First-principles data

Q: What does DFT (PBEsol) give for Fe2Pd5Ni3 in C2/m?
A: The average distance from the Pd site to its 12 nearest neighbors is 2.642 angstrom.

Task: estimate the r2SCAN meta-GGA result for Ni$_{7}$PdAl$_{4}$ in No. 6.
Answer: average distance from the Pd site to its 12 nearest neighbors 2.591 angstrom

Task: estimate the r2SCAN meta-GGA result for FeCo3Pd4Ni6 in Pm.
Answer: average distance from the Pd site to its 12 nearest neighbors 2.621 angstrom

Q: What does r2SCAN meta-GGA give for Co2Pd5Ni5 in C2/m?
A: The average distance from the Pd site to its 12 nearest neighbors is 2.623 angstrom.